Calculated properties

| Crystal | System | Theory | Remark | K-point splitting of the top two valence bands [meV] | Interlayer electrostatic potential difference (top minus bottom, averaged over each layer's atoms) [mV] |
|---|---|---|---|---|---|
| a bilayer of WSSe (Se-W-S from the bottom) on WSSe (S-W-Se from the bottom) in AbA BcB stacking | at -2% biaxial strain, sites lettered from the bottom, anions in capitals | rev-vdW-DF2 with spin-orbit coupling | not checked against measurements | 43 | -28.2 |